First-principles data

Q: What does LDA give for D019 YAl3 (-3.6% biaxial strain in the (0001) plane, other dimensions held) (remark: doubtful)?
A: The strain energy per atom is 29.65 meV atom⁻¹.